- Y₅CS₅ (C2/m, No. 12), (010) face, 8.1 Å film: DFT-r2SCAN work function φ 2.88 eV
- Ca₃Mg₃In₂Ga (P6̄2m, No. 189), (101̄0) face, 20.6 Å film: DFT-HSE06 (remark: doubtful: it includes the strain energy of another functional's geometry) specific surface energy 0.86 J/m²
- Ga₂Al₂NP₃ (Cm, No. 8), (010) face, 3.7 Å film: WC calculated band gap E_g 2.33 eV
- hafnium digermanide (P6₂22, No. 180), (0001) face, 21.0 Å film: DFT-HSE06 work function φ 3.74 eV
- Ga₂Al₄AsSb₅ (P3m1, No. 156), Si_Al defect (site 2 of 4), 1 in 16: SevenNet-l3i5 (machine-learned potential) substitution energy E_sub 0.85 eV
- Sn₂Si₇C (R3m, No. 160), neutral C_Si defect (site 5 of 7), 40-atom cell, from the pure elements: DFT (LDA) (remark: doubtful: it includes the strain energy of another functional's geometry) E_f 2.09 eV
- yttrium indium oxide (Pnma, No. 62): DFT-PBEsol G_H 57.90 GPa, aggregate Young's modulus Y (VRH) 154.7 GPa, Poisson's ratio (Voigt–Reuss–Hill average) 0.336
- PtCuPS2 (Cmc21), neutral Ar interstitial, 30-atom cell: DFT-HSE06 calculated widest gap in the density of states around E_F 0.845 eV, calculated HOMO-LUMO energy gap ΔE_HL 0.845 eV
- MoRu₂Co (Pmm2, No. 25): DFT (LDA) electronic density of states near the Fermi level (within about 0.4 eV) 0.926 states/eV per atom
- skippenite (Bi2Se2Te) (R-3m), Ru substituting for Bi, 1 in 14: BEEF-vdW (remark: doubtful: it includes the strain energy of another functional's geometry) substitution energy E_sub 1.52 eV
- SrBeAsH (P3m1, No. 156), (112̄0) face, 4.0 Å film: DFT-HSE06 calculated band gap E_g 2.33 eV
- YScCu (P4/nmm, No. 129), neutral Cu_Sc defect, 24-atom cell, from the pure elements: DFT-r2SCAN E_f 0.78 eV
- BaPdN (P42/mmc), C substituting for N, 1 in 8: r²SCAN-L (remark: doubtful: it includes the strain energy of another functional's geometry) substitution energy E_sub 1.43 eV
- RuRhNi2Al4 (P4/mmm), Co substituting for Ru, 1 in 4: DFT-HSE06 (remark: doubtful) total spin magnetic moment of the cell 5.715 μB
- Sr₃Ga₃Al₂ (P2₁/m, No. 11), neutral Srᵢ defect, 32-atom cell, from the pure elements: r²SCAN+SOC (remark: doubtful: it includes the strain energy of another functional's geometry) E_f 2.73 eV
- KHoS₂ (R3̄m, No. 166), (112̄0) face, 8.0 Å film: DFT-PBEsol (remark: not the ground state) E_vac − E_CBM 4.05 eV
- hexagonal cesium vanadium trichloride, (101̄0) face, 12.4 Å film: HISS (remark: not the ground state) magnetization M 0.60 μB/atom
- cadmium metastannate (P2₁/m, No. 11): DFT-HSE06 formation energy from the elements -1.38 eV per atom
- FeRh2Al3 (P4/mmm), (110) surface, 4.1 Å film: PBEsol+SOC electronic density of states near the Fermi level (within about 0.2 eV) 0.531 states/eV per atom, maximum site-projected spin moment 2.223 μB, largest magnitude of the atomic orbital moment μ_L 0.056 μB
- Cd₃Hg₃S₄Se₂ (P3m1, No. 156), neutral V_S defect (site 1 of 4), 36-atom cell: DFT-HSE06 (remark: doubtful) calculated widest gap in the density of states around E_F 0.997 eV
- tetragonal zirconium dioxide: HSEsol calculated widest gap in the density of states around E_F 5.674 eV, calculated HOMO-LUMO energy gap ΔE_HL 5.674 eV; vs experiment: band gap 5.8 eV (tetragonal)
- YTe₂, slab cut parallel to the (100) plane, about 11 Å thick, with Se for the outermost Te: DFT-PBEsol average nearest-neighbour interatomic distance 2.976 Å, height difference Δz between the highest and lowest atoms 9.788 Å, distance from a substituted site to the nearest host atom in the film 2.728 Å
- AgTe₃I (Pmna, No. 53), Se_Te defect (3-fold site), 1 in 24: DFT-PBEsol calculated widest gap in the density of states around E_F 0.710 eV, calculated HOMO-LUMO energy gap ΔE_HL 0.710 eV
- V₄NiGa (Cmmm, No. 65), (100) face, 3.9 Å film: DFT-HSE06 electronic density of states near the Fermi level (within about 0.2 eV) 0.887 states/eV per atom